Simulation summary

Measurements on bulk Pd (Fm-3m) find a band gap of 0 eV (a metal, no gap). When a (110)-oriented fcc Pd surface (9.6 Å film) is calculated with r2SCAN, the computed bandgap is 0.00 eV.
We ran LDA on the (100) surface of GaAl6 [C2/m] (4.7 Å film) and found that its surface energy γ is 1.04 J/m².
When ScAl3O6 [Cm, no. 8] is calculated with PBEsol, the volume is 9.6 Å³ per atom.
We ran PBE on a (0001)-oriented hcp Cu surface (6.2 Å film) (remark: doubtful) and found that its N(E) within ~0.2 eV of E_F is 0.360 states/eV per atom.
We ran r2SCAN on Si substituting for B in calcite-type FeBO3 [R-3c] (12.5% Si) (remark: not the ground state) and found that its total spin moment m_s of the cell is 39 μB and its largest single-site spin moment (m_max) is 4.179 μB.
When a B_C center (site 3 of 4) in Sn2Si3C4Ge [Cm, no. 8] (1 in 12) is calculated with r2SCAN+D3(BJ)-ATM, the N(E) within ~0.4 eV of E_F is 0.046 states/eV per atom.
We ran PBEsol on a neutral V_C center (site 2 of 6) in HfSiC2 [P3m1, no. 156] (36-atom cell, from the pure elements) and found that its energy of formation is 1.94 eV.
We ran PBE on the (110) surface of Zr2CO [P4/mmm] (9.2 Å film) and found that its computed bandgap is 0.00 eV.
When a neutral V_Li center in Li2IrReO6 [R-3, no. 148] (40-atom cell) is calculated with PBE, the average outward displacement of the defect's nearest neighbors is 0.111 angstrom and the maximum displacement of a host atom from its unrelaxed position is 0.128 angstrom.
When Hf2ZrC3 [Immm, no. 71] is calculated with PBEsol, the average distance between Hf and its 6 nearest neighbours is 2.309 angstrom.
We ran SCAN on a (010)-oriented B3SbAs2 surface [Imm2, no. 44] (5.2 Å film) (remark: doubtful: it includes the strain energy of another functional's geometry) and found that its surface energy γ is 1.62 J/m².
We ran HSE06@PBE on rhombohedral BiAlO3 and found that its computed bandgap is 4.04 eV.
When a (110)-oriented Sc3InN4 surface [P4/mmm, no. 123] (6.8 Å film) is calculated with PBE, the surface energy γ is 1.02 J/m².
When a sheet of Al3BN4 is calculated with HSE06@PBE, the computed bandgap is 4.13 eV.
In experiments on CaTe (Fm-3m), the formation enthalpy is -65 kcal/mol, or -1.41 eV/atom (NaCl type, 298 K). We ran PET-OMat-S (machine-learned potential) on rock-salt CaTe [Fm-3m] and found that its ΔH_f is -1.65 eV atom⁻¹.
We ran MACE-MPA-0 (machine-learned potential) on a (100)-oriented SnSiO4 surface [Pmn21, no. 31] (6.0 Å film) and found that its surface energy γ is 0.58 J/m².
We ran r2SCAN+SOC on a Ga_Sn center (next to 1 Ge and 3 Sn) in GeSn3 [P2/m, no. 10] (4.17% Ga) and found that its N(E) within ~0.4 eV of E_F is 0.121 states/eV per atom.
We ran PBEsol on a neutral N_Al center in InAlN2 [P3m1, no. 156] (36-atom cell) and found that its average outward displacement of the defect's nearest neighbors is 0.170 angstrom and its maximum displacement of a host atom from its unrelaxed position is 0.334 angstrom.
We ran r2SCAN+D3(BJ) on NbMoS2Se2 [Pm, no. 6] and found that its average distance between Mo and its 6 nearest neighbours is 2.480 angstrom.
When Li4Zn4AsP3 [P-43m, no. 215] is calculated with SCAN, the ΔH_f is -0.61 eV atom⁻¹.
When a neutral C interstitial in LuRu3C [Cmmm] (under +2.4% of biaxial strain in the (110) plane (on the ordered crystal's own axes), 30-atom cell, from the pure elements) is calculated with r2SCAN (remark: doubtful: it includes the strain energy of another functional's geometry), the energy of formation is 0.33 eV.
We ran rev-vdW-DF2 on SnGe2ZnO4 [Pmm2] (remark: doubtful: it includes the strain energy of another functional's geometry) and found that its mixing enthalpy with respect to Pmm2 Sn3ZnO4 and Pmm2 Ge3ZnO4 is 11.08 meV per atom.
When N substituting for O (site 5 of 5) in NbVO5 [Cc] (5% N) is calculated with PBE, the lattice constant a is 12.44 angstrom, the lattice parameter b is 4.861 angstrom, the c-axis length is 5.633 angstrom, the mean distance between the dopant and its 2 nearest neighbours is 1.971 angstrom and the lattice volume change on a per-atom basis is 1.245 %.
When Ga3PAsSb [Imm2, no. 44] is calculated with MACE-MPA-0 (machine-learned potential), the softest optical mode frequency at q = 0 (negative if unstable) is 62.11 cm^-1.